Simulation summary

| Compound | Symmetry | Method | Bulk modulus B_0 [GPa] |
|---|---|---|---|
| ScPt3 | P63/mmc | DFT (r2SCAN) | 215 |
| YMgO | No. 64 | DFT (r2SCAN) | 59 |
| Hf3GeSe7 | P-3 | DFT (r2SCAN) | 34 |
| orthorhombic RhGe | - | DFT (r2SCAN) | 169 |
| PbCdO3·H2O | No. 38 | DFT (r2SCAN) | 84 |
| FeNi2Zn | Pmma | DFT (r2SCAN) | 175 |
| W5ReSi12 | No. 65 | DFT (r2SCAN) | 235 |
| K2WO(O2)F4 | No. 36 | r²SCAN+rVV10 | 20 |